First-principles data

Calculations on InGaTiF6 (space group C2, no. 5) with r2SCAN+U yield an electric field gradient Vzz at In of 9.33 ×10²¹ V/m², a ηQ(In) of 0.55, an unsigned quadrupole coupling constant (QCC) of In of 174 MHz, a max. NQR freq. (In) of 28.3 MHz, an electric field gradient Vzz at Ga of -7.51 ×10²¹ V/m² and a ηQ(Ga) of 0.30.
Calculations on Rb2Y2Te3Se (space group P3m1, no. 156) with r2SCAN+rVV10 yield a VB1–VB2 splitting of 0.00 eV.
Calculations on ordered Zr0.25Ti0.75 (space group Pmmn, no. 59) with r2SCAN yield a net magnetic moment μ of 0.00 Bohr magnetons per atom.
With HSE06, we obtain for CsAlTe2 (space group C2/c, no. 15) a calculated band gap of 2.78 eV.